Calculated properties

An O atom (bonded to 1 In and 2 Ga; 2.24 Å from the defect) at an O vacancy (charge 0; the missing O was bonded to 1 In, 2 Ga and 1 Zn; nearest metals In at 1.2 Å, Ga at 1.7 Å, Ga at 2.3 Å, Zn at 2.6 Å and In at 3.6 Å) in amorphous InGaZnO4 (cooled at 270 K/ps) was studied in DFT (r2SCAN) (remark: such values missed their lab check; a learned potential made the glass), where its nuclear quadrupole coupling constant C_Q of ¹⁷O equals 5.25 MHz and its electric field gradient asymmetry parameter equals 0.49.